Calculated properties

According to r²SCAN, a random mixed crystal of Ti0.5Fe0.5B in Pnma, orthorhombic has a mean atomic volume of 9.4 Å^3/atom.
According to HSE06, tellurium at the phosphorus position neighboring nitrogen at the phosphorus position in zincblende GaP has a metastable ε(+/0) − Ev of 1.97 eV and a metastable Ec − ε(+/0) of 0.26 eV.
At the r²SCAN level, a (10-11)-oriented Fe6Si surface in R-3m, rhombohedral (Fe-terminated, with Fe, Fe, Fe and Si beneath) shows a WF of 3.96 eV.
At the HSE06 level, a (10-14)-oriented Ag2Nb4O11 surface in R-3c, rhombohedral (terminated by 2 O, with Nb2O beneath, from the bulk band edges) shows an electron affinity χ of 4.00 eV.
According to r2SCAN+U, a random mixed crystal of Fe1.5Ti0.5O3 in R-3c, rhombohedral has an average Fe–O bond length of 2.07 Å and an average Ti–O bond length of 1.99 Å.
According to r²SCAN, the (10-11) facet of catamarcaite (Cu6GeS8W) (terminated by 2 S, with Cu beneath, from the bulk band edges) has an ionization potential (IP) of 5.96 eV.
At the HSE06 level, interstitial oxygen in orthorhombic BaO3Si shows an ε(+/0) − Ev of 0.90 eV and an Ec − ε(+/0) of 5.49 eV.
At the HSE06 level, a (1 1 1)-oriented half-Heusler FeNbSb surface (Nb-terminated, with Fe beneath, from the bulk band edges) shows an ionization potential (IP) of 3.87 eV.
At the r²SCAN level, a dilute Co solute in Cr2N in P-31m (remark: it replaces Cr; with a chemical potential of 0.0 eV for the replaced atom) shows a solution energy E_sol (elemental solute reference) of 0.84 eV.
According to r2SCAN with HSE06 band edges, an aluminum-on-zinc antisite in spinel Al2S4Zn (in the growth limit that most favours this defect) has a formation energy ΔEf with the Fermi level at the center of the bandgap of -0.78 eV.
According to r²SCAN, a random mixed crystal of Co0.733Fe0.267Al in Pm-3m, cubic has a mean atomic volume of 11.3 Å^3/atom.
At the r2SCAN+rVV10 level, a random mixed crystal of ZrTe0.481Se1.519 in P-3m1, trigonal shows an energy of mixing of 8.9 meV per atom, a regular solution parameter Ω of 0.073 eV per shared site, a mass per unit volume of 5.53 g cm⁻³ and a relative volume deviation from Vegard's law of 1.6 %.
According to r²SCAN, a (1 1 1)-oriented Ni2Zr surface in Fd-3m, cubic (terminated by 3 Ni, with Zr beneath) has a WF of 4.77 eV.
At the r²SCAN level, a (0001)-oriented AlGaN2V4 surface in P-6m2, hexagonal (terminated by half a layer of Ga, with V beneath) shows a γ_surf of 2.34 J m-2.
At the r2SCAN+rVV10 level, a random mixed crystal of W0.744Hf0.256S2 in R3m, rhombohedral (remark: The semilocal gap was 0.11 eV narrower at other k-points than at the end members' valleys, so the gap is too wide by about that) shows a mean atomic volume of 18.9 Å^3/atom.
According to r²SCAN, a random alloy of Nb0.25Cr0.75B2 in P6/mmm has an average Nb–B bond length of 2.38 Å and an average Cr–B bond length of 2.34 Å.